{"formula": "SiI4 on the bare p(2×2)-reconstructed Si(100) surface with buckled dimers", "case": "coverage 0.85 per nm², reacted: split into SiI2 (on Si) and 2 × I (on Si), 2 I-Si bonds opened", "xc": "HSE06-D3//r2SCAN+rVV10", "remark": "the same calculation in r2SCAN+rVV10 missed its lab check; other products may be lower", "adsorption energy of the reacted state relative to the gas-phase molecule (negative if exothermic) [eV]": -4.48}
{"formula": "(2,4-dimethylpentadienyl)(ethylcyclopentadienyl)ruthenium adsorbed on bare θ-TaN(0001), ending in Ta", "case": "coverage 1.12 per nm², reacted: split into RuC10H15 (on Ta) and C4H5 (on Ta), 4 Ru-C, 1 C-H and 1 C-C bonds opened and 1 Ru-H bond formed", "xc": "r2SCAN+rVV10", "remark": "this method missed its lab check; the surface is metastable, as it has a lower form; other products may be lower", "adsorption energy of the reacted state relative to the gas-phase molecule (negative if exothermic) [eV]": -7.48}
{"formula": "SiHCl3 adsorbed on the clean Ru(0001) surface", "case": "coverage 0.99 per nm², reacted: split into SiCl2 (on Ru), H (on Ru) and Cl (on Ru), 1 Si-H and 1 Si-Cl bonds opened", "xc": "r2SCAN+rVV10", "remark": "this method missed its lab check; other products may be lower", "adsorption energy of the reacted state relative to the gas-phase molecule (negative if exothermic) [eV]": -3.80}
{"formula": "enol-Hacac adsorbed on clean MgO(100)", "case": "coverage 0.71 per nm², reacted: split into C5H7O2 (on Mg) and H (on O), 1 O-H bond opened", "xc": "r2SCAN+rVV10", "remark": "other products may be lower", "adsorption energy of the reacted state relative to the gas-phase molecule (negative if exothermic) [eV]": -1.45}